amorphous InGaZnO_x (In/Ga/Zn molar ratio 1/2/1), Ga atom (bonded to 4 O; 2.77 Å from the defect) at interstitial H (charge +1; as a hydroxyl; nearest metals Ga at 2.4 Å, Ga at 2.8 Å, Ga at 2.8 Å, Zn at 2.8 Å and Ga at 2.9 Å); HSE06 on r2SCAN geometries (remark: such values missed their lab check; a learned potential made the glass; includes a lasting rearrangement of the glass); ⁷¹Ga QCC (C_Q): -6.7 MHz
clean Rh(111), ordered monolayer of the phosphonic acid C10H6F17O3P (R-PO(OH)2 → RPO3H* + ½ H2, R = 1H,1H,2H,2H-perfluorodecyl), grafting density 3.22 molecules/nm², 2 per simulation cell; rev-vdW-DF2; number of gauche defects in the tails: 0 per cell; ⟨N<sub>bonds</sub>⟩ (molecule–surface): 2.5 per molecule; mean d(O_mol–Rh_surf): 2.20 angstrom
amorphous InZnO_x (In/Zn = 2/1), In atom (with a share of the trapped electrons; neighbours O at 2.12, 2.19, 2.19, 2.32 and 2.34 Å; nearest metal In at 2.87 Å; 2.07 Å from the defect) at an O vacancy holding one H (charge -1; as H on metal; the missing O was bonded to 3 In; nearest metals In at 1.8 Å, In at 2.1 Å, In at 2.7 Å, In at 3.5 Å and In at 3.6 Å); HSE06 ΔSCF on r2SCAN geometries (remark: not checked against measurements; a learned potential made the glass; it may ionize in a larger cell; metals trap two of the electrons, and in HSE06 such forms are almost never as stable as charge +1; without the cell's charged background, about 0.2 eV higher per unit of positive charge); In 3d core-level binding energy shift relative to the In average in the defect-free film: -0.81 eV
dissociation of adsorbed AlI<sub>3</sub> into adsorbed AlI<sub>2</sub> and I on PF<sub>3</sub>-precovered Al/Ir-terminated IrAl(110) (2.9 PF<sub>3</sub>/nm²), periodic surface cell of 1.02 square nanometres; harmonic transition-state theory on RPBE//rev-vdW-DF2 (remark: an adsorbed state may be short-lived; the saddle has no imaginary mode on a rigid slab; the layer rearranges into a higher form than its reference, and a lower one may exist; may be too fast, as any rise to the separated fragments isn't counted); log₁₀ of the forward rate constant k<sub>f</sub> (s⁻¹) at 200 °C: 10.8; log₁₀ of the forward rate constant k<sub>f</sub> (s⁻¹) at 300 °C: 11.1; log₁₀ of the forward rate constant k<sub>f</sub> (s⁻¹) at 400 °C: 11.4